Q: What does PBEsol give for ordered Rb1.75Li0.25O (P-43m, cubic)?
A: The energy of formation is -0.96 eV per atom.

Task: estimate the PBEsol result for In4Al2N5Sb (P3m1, trigonal).
Answer: energy of formation -0.14 eV per atom

Q: What does MACE-MPA-0 (machine-learned potential) give for tungsten(VI) oxide (P-42_1m, tetragonal) (under biaxial strain of -0.75% in the (001) plane)?
A: The lowest optical phonon at the zone centre (negative if imaginary) is -67.17 cm⁻¹.

Task: estimate the MACE-MPA-0 (machine-learned potential) result for BaCuGe3 (I4mm, tetragonal).
Answer: shear modulus (Hill average) 23.62 GPa, Young's modulus (Hill average) 62.09 GPa, elastic constant C11 83.60 GPa, elastic constant C12 46.96 GPa, elastic constant C13 38.71 GPa and elastic constant C33 85.45 GPa

Q: What does PBEsol+DMFT give for Sc3RuAl3Sn2 (P-62m)?
A: The largest lasting moment of a d shell in the paramagnet is 0.000 μB, the largest instantaneous moment of a d shell is 1.420 μB and the mass enhancement of the quasiparticles is 1.012.

Task: estimate the optB86b-vdW result for Zr2PdNi3Al2 (P3m1, trigonal).
Answer: density of states within about 0.2 eV of the Fermi level 0.679 states/eV per atom

Q: What does r²SCAN-L give for Li2CdSiSe3Te (Cm, monoclinic)?
A: The volume is 25.3 Å³ per atom.

Task: estimate the r²SCAN+D3(BJ) result for WHf3S8 (P-6m2, hexagonal).
Answer: lowest optical phonon at the zone centre (negative if imaginary) 13.43 cm⁻¹

Q: What does LDA give for ZrV3C4 (Pm-3m)?
A: The density of states within about 0.2 eV of the Fermi level is 0.533 states/eV per atom.

Q: What does PBEsol give for B5N2P2As (I-4m2, tetragonal)?
A: The elastic constant C44 is 201.1 GPa, the Poisson's ratio (Hill average) is 0.163, the Vickers hardness (empirical estimate) is 26.94 GPa, the longitudinal speed of sound in a polycrystal is 10.78 km/s, the transverse speed of sound in a polycrystal is 6.840 km/s and the elastic Debye temperature is 1056 K.

Task: estimate the MACE-MPA-0 (machine-learned potential) result for Pb2TiHfO6 (P4mm, tetragonal).
Answer: energy of formation -2.58 eV per atom

Q: What does PBEsol give for Y4Zr (I4/m, tetragonal)?
A: The volume is 28.6 Å³ per atom.